According to PET-OMAD-S (machine-learned potential), ordered YAs$_{0.75}$Sb$_{0.25}$ (space group No. 65) has a Hill-averaged shear modulus G$_{H}$ of 43.28 GPa, a Young's modulus (Voigt–Reuss–Hill average) of 108.3 GPa, a Poisson's ratio (Voigt–Reuss–Hill average) of 0.251, an aggregate compressional wave velocity V$_{P}$ of 4.716 km s⁻¹, an isotropic aggregate V$_{S}$ of 2.721 km s⁻¹ and a θ$_{D}$ from the mean sound velocity of 307.9 K.
According to PET-MAD-S 1.6 (machine-learned potential), Al$_{2}$Ga$_{2}$As$_{3}$Sb (space group No. 38) has a Hill-averaged shear modulus G$_{H}$ of 36.25 GPa, a Young's modulus (Voigt–Reuss–Hill average) of 91.26 GPa, a Poisson's ratio (Voigt–Reuss–Hill average) of 0.259, a Vickers hardness predicted by an empirical model of 5.473 GPa, an aggregate compressional wave velocity V$_{P}$ of 4.926 km s⁻¹ and an isotropic aggregate V$_{S}$ of 2.810 km s⁻¹.